Calculated properties

Q: What does HSE06 give for the (10-10) face of Mn2Rh3Sb (P-3m1, #164) (slab thickness = 3.8 Å) (remark: doubtful: it includes the strain energy of another functional's geometry)?
A: The E_surf is 1.84 J/m2.

Task: estimate the MACE-MPA-0 (machine-learned potential) result for a neutral Se vacancy (3-fold site) in Pd5Se8 (I-4m2) (26-atom cell, Pd-rich).
Answer: ΔE_f 0.33 eV

Q: What does r2SCAN+rVV10 give for PdPt5B4 (C2) (remark: doubtful: it includes the strain energy of another functional's geometry)?
A: The ΔE_mix vs. R-3c Pt3B2 and R-3c Pd3B2 is -11.94 meV atom⁻¹.

Task: estimate the HISS result for the (101) surface of Ti5Rh4Pd (P4/mmm) (11.5 Å film).
Answer: theoretical E_g 0.00 eV

Task: estimate the vdW-DF2 result for a neutral Mo-on-Te antisite in TaMoS3Te (Imm2) (24-atom cell) (remark: doubtful: the cell, or its vacuum, may be too small for this result).
Answer: density of states N(E) averaged over approximately E_F ± 0.4 eV 0.319 states/eV per atom

Q: What does HSE12s give for BaSr2Te3 (C2/c, #15)?
A: The transverse sound velocity v_t of the polycrystalline aggregate is 2.042 km s⁻¹ and the θ_D^el is 197.9 K.

Task: estimate the MGGAC result for the (11-20) surface of Ga3BN2P2 (P3m1) (8.3 Å film).
Answer: ionization potential 5.48 eV

Q: What does DD-r2SCANH give for a selenium-for-oxygen substitution (SeO) in O1-NiO2 (1-in-18 replacement)?
A: The theoretical widest gap in the density of states around E_F is 1.305 eV and the theoretical occupied-unoccupied gap is 1.305 eV.

Q: What does PET-OMAD-S (machine-learned potential) give for PtPdAgGa (P4mm, #99)?
A: The formation enthalpy is -0.43 eV atom⁻¹.

Task: estimate the PBEsol result for the (001) face of ZrF4 (P2_1/c, #14) (slab thickness = 15.3 Å).
Answer: E_surf 0.58 J/m2

Q: What does HSE06 give for a neutral antimony monovacancy (VSb) in Ba7BiSb2O2 (I4/mmm, #139) (supercell size: 24 atoms) (remark: doubtful)?
A: The density of states N(E) averaged over approximately E_F ± 0.4 eV is 0.494 states/eV per atom.

Task: estimate the PBEsol result for the (11-20) face of CuZnOS (P3m1, #156) (slab thickness = 6.6 Å).
Answer: E_surf 0.59 J/m2

Task: estimate the r2SCAN result for Pd4Cu3Sn2 (C2/m, #12).
Answer: density of states N(E) averaged over approximately E_F ± 0.4 eV 0.320 states/eV per atom

Q: What does PBEsol give for the (110) surface of wolframite-type FeMoO4 (P2/c) (7.1 Å film)?
A: The avg. NN distance r_NN is 1.821 Å, the film thickness (nucleus to nucleus) is 6.016 Å and the shortest nearest-neighbor distance is 1.738 Å.

Task: estimate the r2SCAN result for the (100) face of Ti3Co (Imm2, #44) (slab thickness = 4.3 Å) (remark: doubtful: it includes the strain energy of another functional's geometry).
Answer: E_surf 2.16 J/m2

Q: What does PBEsol+SOC give for a (001) film of NdTe (about 10 Å thick, with Mn for the outermost Nd)?
A: The theoretical E_g is 0.00 eV.

Task: estimate the PET-MAD-S 1.6 (machine-learned potential) result for a freestanding sheet of Cu2Te (Cmcm, #63) (1-layer) (remark: doubtful: it includes the strain energy of another functional's geometry).
Answer: formation enthalpy 0.04 eV atom⁻¹

Task: estimate the OFR2 result for a copper-for-magnesium substitution (CuMg) in Mg2YPt9 (P4/mmm, #123) (1-in-4 replacement).
Answer: density of states N(E) averaged over approximately E_F ± 0.4 eV 0.801 states/eV per atom

Q: What does PBEsol give for LaRhPdP2 (P4/nmm, #129) (remark: without LO-TO splitting)?
A: The highest phonon wavenumber at q = 0 (without LO–TO splitting) is 361 cm^-1.

Q: What does BEEF-vdW give for Ba3CaIr2O9 (P-3m1, #164)?
A: The density of states N(E) averaged over approximately E_F ± 0.4 eV is 0.406 states/eV per atom, the spin polarization around the Fermi energy is -7.76 % and the maximum local spin moment is 1.099 μ_B.

Task: estimate the PET-OMat-S (machine-learned potential) result for a neutral native titanium interstitial (Ti_i) in Ti2Ge (P4/nmm, #129) (24-atom cell, Ti-rich growth conditions).
Answer: ΔE_f 3.07 eV

Q: What does Stillinger-Weber (force field) give for ordered Hg0.75Zn0.25S (Cm, #8)?
A: The G_H is 21.78 GPa, the Hill-averaged Young's modulus is 59.10 GPa, the VRH Poisson's ratio is 0.357, the longitudinal acoustic velocity (polycrystalline average) is 3.749 km s⁻¹, the transverse sound velocity v_t of the polycrystalline aggregate is 1.768 km s⁻¹ and the θ_D^el is 206.2 K.

Task: estimate the HSE06 result for a (010)-oriented film of CaZrO3 (thickness t ≈ 10 Å (ordered-cell indices), Mg substitution at the outermost Ca sites).
Answer: theoretical E_g 4.12 eV

Task: estimate the r2SCAN result for the (010) surface of CaZr5N6 (C2/m) (9.7 Å film).
Answer: theoretical E_g 0.00 eV